1. m-hafnium oxide, substitutional Rh on the Hf site (Rh<sub>Hf</sub>), charge +2, spin 3/2, about C1 symmetry, nucleus: O with 3 Hf at 2.16 to 2.21 Å, 2.85 Å from the atom with the most spin: hybrid DFT (HSE06) (remark: a lower, rearranged state exists) atomic p spin population ρ<sub>p</sub> (PAW sphere) 0.643 electrons
2. monoclinic zirconia, substitutional Pb on the Zr site (Pb<sub>Zr</sub>), charge +1, spin 1/2, about C1 symmetry, nucleus: O with 3 Zr at 2.12 to 2.17 Å and 1 O at 2.31 Å, 2.31 Å from the atom with the most spin: hybrid DFT (HSE06) atomic p spin population ρ<sub>p</sub> (PAW sphere) 0.334 electrons
3. sapphire (alumina), Ge-La pair (Ge<sub>Al</sub>–La<sub>Al</sub>), charge +2, spin 1/2, about C1 symmetry, nucleus: O with 4 Al at 1.86 to 1.98 Å, 2.57 Å from the atom with the most spin: hybrid DFT (HSE06) atomic p spin population ρ<sub>p</sub> (PAW sphere) 0.025 electrons
4. wurtzite AlN (P63mc), Ge on Al's site next to O on N's site, charge +1, spin 1/2, about Cs symmetry, nucleus: O with 3 Al at 1.83 to 1.84 Å, part of the defect, 2.48 Å from the atom with the most spin: hybrid DFT (HSE06) (remark: this charge is never the stable one) atomic p spin population ρ<sub>p</sub> (PAW sphere) 0.111 electrons